| Crystal | Space group | System | Method | Remark | Result |
|---|---|---|---|---|---|
| Nd2Cu2O5 | Pbam | - | r2SCAN shifted to the HSE06 gap | - | RI at 589 nm (along a) 2.49; real part of the refractive index for E ∥ b at 589 nm 2.36; refractive index along the c axis at 589 nm 2.73 |
| Sc4MoAl3 | I4/mmm | - | DFT-r2SCAN | - | L* 77; redness (a*) 2; yellowness (b*) -2; CIELAB chroma C* 3 |
| SrMg2RuGa | P4/mmm | - | DFT-r2SCAN | - | spectral position of the reflectivity minimum 450 nm; reflectivity at the dip 33 % |
| CaScSn | P4/nmm | - | DFT-r2SCAN | metallic, and in good metals electrons carry most of the heat | Pugh's ductility index (B/G) 1.51; compressional wave velocity 4.73 km s⁻¹; sound velocity v_T (shear mode) 2.81 km s⁻¹; average sound velocity 3.11 km s⁻¹; T_D 303 K; minimum phonon thermal conductivity 0.62 W/mK |
| Ga2GeSe4 | Cccm | - | DFT-r2SCAN | - | principal component of the electric field gradient at the gallium site -2.41 ×10²¹ V/m²; Ga quadrupolar asymmetry parameter η_Q 0.73; abs(C_Q) for Ga 9.97 MHz; highest zero-field quadrupole resonance frequency of the Ga nuclei 5.41 MHz; principal component of the electric field gradient at the germanium site -1.97 ×10²¹ V/m²; Ge quadrupolar asymmetry parameter η_Q 0.65 |
| LaCu3Ni4O12 | Im-3 | - | r2SCAN+U | - | shear modulus G 93.2 GPa; Young modulus 242 GPa; Poisson ratio 0.30; density ρ 6.58 g/cm³; K 198 GPa; universal anisotropy 0.01 |
| Sr2CrF6 | P4_2/mnm | - | r2SCAN+U shifted to the HSE06 gap | - | n(E ⊥ c) at 589 nm 1.45; refractive index along the c axis at 589 nm 1.46 |
| SrVTeO6 | P-31c | - | DFT-HSE06 | - | calculated energy band gap 3.05 eV |
| C18H18OSi | P21 | - | r2SCAN + spin-orbit coupling | - | valence-band spin splitting Δ_v 0.00 meV; spin splitting Δ_CB 0.00 meV |
| Pd2RhSe4 | P-1 | - | DFT-r2SCAN | - | interband part of Im ε(ω) at a photon energy of 3 eV 11; interband part of Im ε(ω) at a photon energy of 5 eV 4.8 |
| ordered LaSe0.25S0.75 | Pm-3m | - | r2SCAN+rVV10 | - | formation energy -2.40 eV per atom |
| Dy3NS3 | Pnma | - | DFT-r2SCAN | - | m_e* 0.52 m₀ |
| LaPt2Ga2 | P4/nmm | - | DFT-r2SCAN | - | bare conduction-electron plasma energy E_p 4.52 eV; smallest principal Drude plasma energy ħω_p 2.64 eV; lowest plasmon excitation energy 13.37 eV; LSPR quality factor −ε′/ε″ (λ = 633 nm) 0.46; fraction of incident sunlight absorbed by an opaque specimen 38 %; T_vis of a 10 nm film 36 % |
| Tl6SeBr2Cl2 | C2/m | - | r2SCAN+rVV10 | - | average Bader volume per Tl atom 31.5 Å³; average Bader volume per Se atom 33.3 Å³; average Bader volume per Br atom 36.3 Å³; average Bader volume per Cl atom 29.0 Å³ |
| Pd5Bi4 | C2/m | - | DFT-r2SCAN | - | interband part of Im ε(ω) at a photon energy of 0.5 eV 106; interband part of Im ε(ω) at a photon energy of 0.75 eV 69; interband part of Im ε(ω) at a photon energy of 1 eV 48; interband part of Im ε(ω) at a photon energy of 1.25 eV 35; interband part of Im ε(ω) at a photon energy of 1.5 eV 29; interband part of Im ε(ω) at a photon energy of 2 eV 24 |
| V2IrC | P6_3/mmc | 193Ir Mössbauer effect | DFT-r2SCAN | - | δ(Ir) relative to metallic Ir 0.60 mm/s |